- ZrMo2O8 (C2/m, no. 12), uniaxial [001] strain of +1.6%: r²SCAN+D3(BJ) cell length a 9.787 Å, b 6.002 Å, unit-cell parameter c 5.532 Å, crystal density 4.214 g/cm^3, average nearest-neighbour interatomic distance 1.790 Å, smallest first-neighbour distance of oxygen 1.717 Å; vs expt.: unstrained ZrMo2O8 (monoclinic, C2/c): density 4.771 g/cm³ (powder, X-ray density, X-ray diffraction)